Computed values

* C40 TaGe2 [P6422]: TM calculated VBM–CBM gap 0.00 eV; vs experimental value: band gap 0 eV (C40, a metal, no gap)
* β1-Ni3Si, Sb-on-Si substitution, 1 in 8: PBEsol substitutional energy 1.67 eV
* RuLi3O4 [No. 13], neutral Li vacancy defect (site 1 of 3), 32-atom cell: PBEsol calculated E_LUMO − E_HOMO 0.000 eV
* InGa3Al2N6 [C2]: HISS+SOC electron effective mass 0.26 m_e
* GaInSb2 [No. 160], neutral Sb-on-Ga antisite defect (site 1 of 2), 32-atom cell: PBEsol N(E) within ~0.4 eV of EF 0.158 states/eV per atom
* Pb3Zn2Pt6Sb [No. 6]: PBEsol atomic volume 19.5 A^3/atom
* Bi3SnAu3, (10-11) thin film, about 14 Å thick (on the ordered crystal's own axes), with As for the outermost Bi: PBEsol WF 4.54 eV
* Ti3HfO8 [No. 8], neutral Ti vacancy defect (site 1 of 3), 36-atom cell, from the pure elements: r²SCAN defect formation energy 16.57 eV
* Ga2S5 [No. 87]: PBEsol formation energy from the elements -0.40 eV atom⁻¹
* D023 Ag3Mg(100) [No. 139], 4.1 Å film: PBEsol surface formation energy 1.13 J m-2
* CrV5 [No. 194], neutral vanadium vacancy defect (16-fold site), 36-atom cell: PBEsol N(E) within ~0.4 eV of EF 1.004 states/eV per atom
* Ga7P3As3Sb [No. 8], neutral Ga vacancy defect (site 6 of 7), 42-atom cell, from the pure elements: LDA (remark: doubtful: it includes the strain energy of another functional's geometry) defect formation energy 3.28 eV
* Co5CuGa4 [P4/mmm], (110) surface, 8.0 Å film: r2SCAN+rVV10 (remark: doubtful: it includes the strain energy of another functional's geometry) surface formation energy 1.76 J m-2
* NbLiCl6 [No. 148], W-on-Nb substitution, 1 in 4: PBEsol total magnetic moment per cell 0.998 Bohr magnetons, maximum atom-resolved spin moment 0.639 Bohr magnetons
* TiTa2SiC4(11-20) [No. 156], 6.5 Å film: r²SCAN surface formation energy 2.08 J m-2
* CuNi2W(110) [No. 123], 7.5 Å film: HSE06 calculated VBM–CBM gap 0.00 eV
* La2Pd4As3Te [C222], Pb substituting for As (5-fold site), 1 in 9: r2SCAN-L (remark: doubtful: it includes the strain energy of another functional's geometry) substitutional energy 0.82 eV
* AlCd2AgSe4(100) [No. 121], 12.0 Å film: r2SCAN+D3(BJ)-ATM ionization potential (IP) 6.14 eV
* Au5Pd5Mg2 [No. 12], neutral Au vacancy defect (next to 3 Au, 2 Mg and 7 Pd), 36-atom cell, from the pure elements: PBEsol defect formation energy 1.60 eV
* reidite (ZrSiO4), Cu-on-Si substitution, 1 in 4: PBEsol+SOC total magnetic moment per cell 0.999 Bohr magnetons, maximum atom-resolved spin moment 0.309 Bohr magnetons, maximum absolute local orbital moment 0.024 Bohr magnetons
* PbSnSSe [P2/m], neutral Pb interstitial, 32-atom cell, from the pure elements: LAK (remark: doubtful: it includes the strain energy of another functional's geometry) defect formation energy 2.97 eV
* CdPbSrO2Cl2 [No. 8], Se-on-Cl substitution (next to 2 Cd and 2 Sr), 1 in 8: HISS calculated largest spacing between adjacent energy levels near the Fermi level 2.732 eV, calculated E_LUMO − E_HOMO 1.336 eV, total magnetic moment per cell 1 Bohr magnetons, maximum atom-resolved spin moment 0.526 Bohr magnetons
* Cu3KRb2As2 [No. 166]: HSE06 calculated largest spacing between adjacent energy levels near the Fermi level 2.106 eV, calculated E_LUMO − E_HOMO 2.106 eV
* In4PdPt2, (10-11) thin film, about 7 Å thick (on the ordered crystal's own axes): TM WF 4.21 eV